compound  space group  case  theory  remark  result
gaseous PtI2  -  name: platinum diiodide  ωB97M-V//ωB97X-D3(BJ)  the ion may have a lower form  energy of the relaxed cation relative to the cation at the neutral geometry -0.24 eV
cubic CTi  #225  Ag diffusion by exchange with a vacancy, substitutional on the Ti site, paired with V_Ti  r2SCAN  not checked against measurements  solute–vacancy binding enthalpy at 0 K (positive when the pair is bound) 2.39 eV
amorphous ternary oxide containing indium and gallium in a mole ratio of 3 to 1  -  In atom (neighbours O at 2.07, 2.07, 2.09, 2.09 and 2.29 Å; nearest metal In at 3.12 Å), quenched structure 2, no defects  r2SCAN ΔSCF  not checked against measurements; a learned potential made the glass  indium 3d core-level binding energy minus its mean value in the film without defects -0.16 eV
Ga in place of one Ta atom 3.3 Å below the Si-terminated TaSi2(10-12) surface  -  -  r2SCAN+rVV10 on rescaled rev-vdW-DF2 geometries  the same calculation in rev-vdW-DF2 missed its lab check on pure metals  substitution energy of Ga for Ta (Ga referenced to gas-phase GaH3 minus 3/2 H2, Ta to solid Ta) 2.17 eV; seg. energy (ref. like site at depth 4.2 Å, negative favors this site) -0.54 eV
gaseous CH3CH2OSi(OCH2CH3)CH2CH2CH2NH2  -  -  ωB97M-V//ωB97X-D3(BJ)  not checked against measurements  adiabatic electron affinity 1.36 eV
cubic InNi2Sc  #225  -  r2SCAN  not checked against measurements  percentage Sc s character of the projected density of states at the Fermi level 1 %; Sc d contribution to the projected density of states at the Fermi level 21 %; percentage Ni s character of the projected density of states at the Fermi level 4 %; Ni p contribution to the projected density of states at the Fermi level 3 %; Ni d contribution to the projected density of states at the Fermi level 50 %; percentage In s character of the projected density of states at the Fermi level 2 %
amorphous Al2O3 with 7.2 OH per nm²  -  reaction O-H* + SiHCl3 → O-SiHCl2* + HCl, 1.11 nm² cell  r2SCAN+rVV10  one patch of a glass that a learned potential made; other bonds change too; the slab has a lower form  Bader atomic charge of the O atom taking part in the reaction, at the transition state -1.55 e; Bader atomic charge of the H atom taking part in the reaction, at the transition state 0.64 e; Bader atomic charge of the Si atom taking part in the reaction, at the transition state 2.99 e; Bader atomic charge of the Cl atom taking part in the reaction, at the transition state -0.75 e
decomposition of surface-bound Mo(CH3NCH2) to Mo* and CH3NCH2* on Si-terminated Mo3Si (110)  -  -  rev-vdW-DF2  -  d(Mo–N) at the transition state for the bond being cleaved 2.86 angstrom; magnitude of the TS imaginary frequency with the slab atoms held fixed 80 cm⁻¹; q_ads(TS), net Bader charge -0.73 e; ΔE_ZPE‡ for the forward reaction -0.03 eV
cubic Ir  #225  freestanding 3.11-nm-thick (111)-oriented thin film, slab of 14 atomic layers, ordered H adlayer (7.8 atoms/nm²) on the top surface, 300 K, transport along [10-1], projected onto atomic spheres  r2SCAN  -  fraction of the ballistic conductance carried by layer 6 from the top 7.2 %; fraction of the ballistic conductance carried by layer 7 from the top 6.9 %; fraction of the ballistic conductance carried by layer 8 from the top 7.0 %; fraction of the ballistic conductance carried by layer 9 from the top 7.2 %; fraction of the ballistic conductance carried by layer 10 from the top 7.1 %; fraction of the ballistic conductance carried by layer 11 from the top 6.9 %
gaseous SnCl4  -  name: tin tetrachloride  binary-encounter-Bethe (BEB) theory on Hartree-Fock orbitals with an ωB97M-V threshold  -  maximum total electron ionization cross section σ_max 15.0 Å²
gas-phase dissociation Ru(allyl)Br(CO) → Ru(allyl)(CO) + Br  -  -  r2SCAN-D4//ωB97X-D3(BJ)  not checked against measurements  bond dissociation energy (BDE) at 0 K 3.66 eV
SiOCH model surface of methylated a-SiO2 (2.8 Si-CH3/nm², 1.4 OH/nm²)  -  reaction O-H* + SiH3(NSi2H6) → O-SiH3* + disilazane, 1.45 nm² surface unit cell  ωB97M-V//r2SCAN+rVV10  r2SCAN+rVV10 missed its lab check on barriers; one patch of a glass that a learned potential made; the slab may have a lower form  reaction barrier from the adsorbed state 1.08 eV; apparent barrier (transition state vs. separated reactants) 0.46 eV